Simulation summary

Within PET-OMat-S (machine-learned potential), a Cd_Ga center in MgGa2SiN4 (space group I-42m, No. 121) (1-in-10 replacement) is found to have a substitution energy of 2.96 eV. A Co_Rh center in Ir2RhGa4 (space group I4/mmm, No. 139) (1-in-4 replacement) was studied in r2SCAN, where its substitution energy equals 1.22 eV. Within PBEsol, an Ag_Cd center (site 1 of 2) in Mg2BeCdS4 (space group R3m, No. 160) (1-in-6 replacement) is found to have a substitution energy of 1.78 eV. Within r²SCAN+rVV10, a Pb_Ca center in Ca2Ga2O5 (space group Ima2, No. 46) (1-in-8 replacement) is found to have a substitution energy of 4.87 eV. Within LDA, a Si_N center (next to 4 In) in ordered In0.8Ga0.2N (space group I-4, No. 82) (1-in-15 replacement) (remark: doubtful: it includes the strain energy of another functional's geometry) is found to have a substitution energy of 3.81 eV. A Cu_Si center in ordered LaNiGe0.5Si0.5 (space group P4mm, No. 99) (1-in-4 replacement) was studied in HSE06, where its substitution energy equals 1.65 eV. An Al_Ir center in Cr3Ir (space group Pm-3n, No. 223) (1-in-8 replacement) was studied in PET-OMat-S (machine-learned potential), where its substitution energy equals 0.11 eV. Within SevenNet-l3i5+D3(BJ) (machine-learned potential), an In_Si center in Cu2SiS3 (space group Cmc2_1, No. 36) (1-in-6 replacement) is found to have a substitution energy of 0.63 eV. Within r²SCAN+rVV10, a Sn_Sb center (site 6 of 6) in InAl5Sb6 (space group Pm, No. 6) (1-in-12 replacement) (remark: doubtful: it includes the strain energy of another functional's geometry) is found to have a substitution energy of 1.27 eV. In substituting for Si (5-fold site) in Ca2Pt4GaSi3 (space group C222) (1 in 9) was studied in SevenNet-l3i5 (machine-learned potential), where its substitution energy equals 0.82 eV. Sb substituting for Se in CuAl2Se4 (space group P-42m) (1 in 16) was studied in r²SCAN+SOC (remark: doubtful: it includes the strain energy of another functional's geometry), where its substitution energy equals 1.45 eV. Li substituting for Ga (9-fold site) in CaCo2Ga3 (space group Cmcm) (1 in 12) was studied in SG4 (remark: doubtful: it includes the strain energy of another functional's geometry), where its substitution energy equals 1.09 eV. A Hf_Nb center in Ti3NbGe8 (space group C222, No. 21) (1-in-4 replacement) was studied in SevenNet-0 (machine-learned potential), where its substitution energy equals -0.18 eV. A Si_Ga center (site 6 of 8) in ordered GaP0.75As0.25 (space group R3m, No. 160) (1-in-24 replacement) was studied in PET-OMAD-S+D3(BJ) (machine-learned potential), where its substitution energy equals 0.48 eV. Within vdW-DF-cx, a S_Te center in zincblende BeTe (1-in-27 replacement) (remark: doubtful: it includes the strain energy of another functional's geometry) is found to have a substitution energy of -1.09 eV. A Sr_Sc center in 3R-ScCuO2 (1-in-7 replacement) was studied in r²SCAN+D3(BJ), where its substitution energy equals 3.67 eV. Within LDA, Br substituting for Se in a sheet of Pd2Te2SeS (1 in 4) (remark: doubtful: it includes the strain energy of another functional's geometry) is found to have a substitution energy of -0.17 eV. A Ni_Ir center in FeIr4Co3 (space group C2/m, No. 12) (1-in-16 replacement) was studied in PBEsol (remark: doubtful: it relaxed to a cell whose proportions differ from the given one's by over 8%), where its substitution energy equals 0.14 eV. Within BEEF-vdW, Sn substituting for Bi in Ba2Bi2O2Se3 (space group C2/m) (1 in 6) (remark: doubtful: it includes the strain energy of another functional's geometry) is found to have a substitution energy of 0.37 eV. A Pt_Cu center in rhombohedral beta-CuCNS (1-in-8 replacement) was studied in MS-PBEl (remark: doubtful: it includes the strain energy of another functional's geometry), where its substitution energy equals 2.05 eV. A Ru_Y center in Y2C3N6 (space group C2/m, No. 12) (1-in-6 replacement) was studied in HSE06 (remark: doubtful: it includes the strain energy of another functional's geometry), where its substitution energy equals 7.97 eV. A Cd_Sc center in ScNi2AsO6 (space group R3, No. 146) (1-in-4 replacement) was studied in revTPSS (remark: doubtful: it includes the strain energy of another functional's geometry), where its substitution energy equals 6.82 eV. A Zr_Sr center in Sr2SnO4 (space group Cmce, No. 64) (1-in-8 replacement) was studied in rMS-RPBEl (remark: doubtful: it includes the strain energy of another functional's geometry), where its substitution energy equals 0.14 eV. Within optB88-vdW, Pb substituting for Ca (13-fold site) in Ca4In2O (space group I41/amd) (1 in 16) (remark: doubtful: it includes the strain energy of another functional's geometry) is found to have a substitution energy of 1.15 eV. Within PBEsol, Pt substituting for Au (5-fold site) in La2PdAu3Ge4 (space group P4mm) (1 in 12) is found to have a substitution energy of -1.05 eV. Within PBEsol, Cl substituting for S (site 4 of 5) in Ge4Sb4S5Te5 (space group P1) (1 in 10) (remark: doubtful: it includes the strain energy of another functional's geometry) is found to have a substitution energy of -0.07 eV. Within HSE06, an Ag_Ni center (8-fold site) in Ni3Sb2As2 (space group P2_1/c, No. 14) (1-in-12 replacement) (remark: doubtful: it includes the strain energy of another functional's geometry) is found to have a substitution energy of 1.90 eV. Within HSE06, a Cu_Ag center (14-fold site) in SrAg6Sn2 (space group P4/mmm, No. 123) (1-in-24 replacement) (remark: doubtful: it includes the strain energy of another functional's geometry) is found to have a substitution energy of 0.18 eV. A Ge_As center (site 4 of 4) in In2GaPAs2 (space group Pm, No. 6) (1-in-8 replacement) was studied in r²SCAN+rVV10, where its substitution energy equals 1.37 eV. Within r2SCAN, a Cd_Pd center in CsCl-type MnPd (1-in-16 replacement) (remark: not the ground state) is found to have a substitution energy of 1.22 eV. Ga substituting for Al in BaPd2Al (space group R-3m) (1 in 8) was studied in HSE06 (remark: doubtful: it includes the strain energy of another functional's geometry), where its substitution energy equals 0.12 eV. An Au_Cu center in Hf4RhCu (space group P4/mmm, No. 123) (1-in-4 replacement) was studied in HSE06, where its substitution energy equals -0.96 eV.